Crystal & Case & Theory & Remark & Initial-state part of the Cl 2p3/2 shift (relative to Cl bonded to Cl in gaseous Cl2) [eV] \\
\hline
hydroxylated w-ZnO(0001) with a bridging OH coverage of 5.6 nm⁻² & Cl atom (bonded to O and Zn of the surface; accepting an H bond from O) of reacted Cl2 (split into Cl (on Zn) and Cl (on O and Zn)), surface coverage 0.92 nm⁻² & r2SCAN ΔSCF on r2SCAN+rVV10 geometries & not checked against measurements; the slab has an unscreened polarization field; other products may be lower & -1.78 \\